| formula | space group | case | method | remark | result |
|---|---|---|---|---|---|
| Sn4Si9C | #8 | -0.8% uniaxial deformation along [001] | HISS+SOC | - | strain-induced change in total energy 0.715 meV atom⁻¹; uniaxial stress (+ tensile, − compressive) -1.377 GPa |
| Ti2CrPt9 | P4/mmm | -1% biaxial strain in the (110) plane | MACE-MPA-0 (machine-learned potential) | - | strain-induced change in total energy 4.119 meV atom⁻¹; ⟨σ∥⟩ (tension positive) -4.341 GPa |
| Fe5Sn | P-3m1 | -4.5% biaxial strain in the (0001) plane | PET-OMat-S (machine-learned potential) | - | strain-induced change in total energy 47.63 meV atom⁻¹; ⟨σ∥⟩ (tension positive) -13.02 GPa |
| Ga7As6Sb | #160 | +3% (0001) biaxial strain | PET-OMat-S (machine-learned potential) | - | strain-induced change in total energy 16.93 meV atom⁻¹; ⟨σ∥⟩ (tension positive) 3.452 GPa |
| TeO3 | #167 | -0.8% uniaxial deformation along [0001] | PET-OMAD-S (machine-learned potential) | - | strain-induced change in total energy 0.350 meV atom⁻¹; uniaxial stress (+ tensile, − compressive) -1.147 GPa |
| WMoS3Se | - | sheet, +2% uniaxial strain in its plane, at right angles to a shortest lattice vector | PET-OMat-S (machine-learned potential) | - | strain-induced change in total energy 4.119 meV atom⁻¹; uniaxial stress (tension positive) 2.191 N/m |
| L12 TiPt3 | Pm-3m | +1% uniaxial strain along [001], other dimensions held | PBEsol | - | strain-induced change in total energy 1.717 meV atom⁻¹; uniaxial stress (+ tensile, − compressive) 3.717 GPa |
| Al4CO4 | #36 | under uniaxial strain of +1% in the [100] direction, other dimensions fixed | MACE-MPA-0 (machine-learned potential) | - | strain-induced change in total energy 1.067 meV atom⁻¹; uniaxial stress (+ tensile, − compressive) 2.695 GPa |
| Y3NiZn2Al3 | P-62m | +2% uniaxial strain along [0001] | r2SCAN | doubtful | strain-induced change in total energy 0.922 meV atom⁻¹ |
| InAlO3 | #161 | -3% (10-10) biaxial strain | r2SCAN | - | strain-induced change in total energy 20.34 meV atom⁻¹; ⟨σ∥⟩ (tension positive) -10.97 GPa |
| Ga2Al2BAs5 | #160 | -1.2% uniaxial deformation along [0001] | PBEsol | - | strain-induced change in total energy 1.431 meV atom⁻¹; uniaxial stress (+ tensile, − compressive) -1.810 GPa |
| HfFePd6 | #123 | -2.4% (001) biaxial strain, out-of-plane dimension fixed | LDA | - | strain-induced change in total energy 26.58 meV atom⁻¹; ⟨σ∥⟩ (tension positive) -13.17 GPa |
| BaPb3 | #166 | +1.5% uniaxial deformation along [0001] | PBEsol | doubtful | strain-induced change in total energy 1.290 meV atom⁻¹ |
| Mn2Rh3Sb | #164 | +3% (0001) biaxial strain | PET-OMat-S (machine-learned potential) | - | strain-induced change in total energy 24.50 meV atom⁻¹; ⟨σ∥⟩ (tension positive) 8.275 GPa |
| BaCa2GaO4F | #140 | -2% (001) biaxial strain | r2SCAN | - | strain-induced change in total energy 8.368 meV atom⁻¹; ⟨σ∥⟩ (tension positive) -4.702 GPa |
| Ta5Cr2 | #166 | -0.75% (0001) biaxial strain | PET-OMAD-S (machine-learned potential) | - | strain-induced change in total energy 1.350 meV atom⁻¹; ⟨σ∥⟩ (tension positive) -1.800 GPa |